Simulation summary

According to hybrid DFT (HSE06), an N vacancy with added OH near the interface of Si3N4 on the polar faces of GaN (1.4 Å into the GaN from its (0001) gallium-face interface with Si$_3$N$_4$ (interface 1)) (remark: one site in one model; the passivant doesn't stay bonded at the defect; includes a wider rearrangement of the stack; not checked against measurements) has a ΔE of passivation with O$_2$ and H$_2$ molecular references at E$_F$ = E$_{midgap}$(GaN), negative = exothermic of -4.04 eV and a H$_2$O-based passivation reaction energy with 1/2 H$_2$ by-product (negative if exothermic), Fermi energy at mid-gap of GaN of -1.42 eV. At the DFT (r2SCAN) level, a Si dangling bond (backed by three C) with added OH near the interface of Al2O3 on 4H-SiC(0001) (at a depth of 0.9 Å in 4H-SiC, measured from interface 1 between its Si face (0001) and Al$_2$O$_3$) (remark: one site in one model; the site was built around H, so may be tight; a lower structure may be missing; the passivant also bonds to other atoms; its depth differs with its charge; not checked against measurements) shows a passivation reaction energy (negative if exothermic) exchanging atoms with O2 molecules and H2 molecules (Fermi level at mid-gap of 4H-SiC) of -4.64 eV and a passivation reaction energy (negative if exothermic) from H$_2$O, releasing 1/2 H$_2$, Fermi level at mid-gap of 4H-SiC of -2.15 eV.